First-principles data

crystal & symmetry & case & theory & calculated electronic band gap [eV] \\
\hline
Ba2 Nb1 O6 Ti1 & P4/mmm, #123 & +6.75% shear strain between [100] and [001] & DFT (PBEsol) & 0.00 \\
Cd1 Mg1 O3 Zn1 & Cm, #8 & +3% biaxial strain in the (001) plane & HSE06@PBE & 2.23 \\